Computed values

| Formula | Symmetry | Theory | Calculated band gap [eV] |
|---|---|---|---|
| Ca4NiO5 | Pmma | r²SCAN+U | 3.26 |